{"compound": "non-crystalline InGaZnO4", "system": "O atom (neighbours Ga at 1.90 Å (which has 4 O), In at 2.12 Å (5 O), In at 2.30 Å (5 O), In at 2.59 Å (6 O); 3.93 Å from the defect) at an O vacancy (charge +2; the missing O was bonded to 1 In, 1 Ga and 1 Zn; nearest metals In at 2.2 Å, Ga at 2.4 Å, Zn at 2.7 Å, Zn at 2.8 Å and In at 3.2 Å)", "method": "r²SCAN", "remark": "such values missed their lab check; a learned potential made the glass; the sign means little, as η is near 1", "nuclear quadrupole coupling constant C_Q of ¹⁷O [MHz]": 3.57, "EFG asymmetry parameter η": 0.86}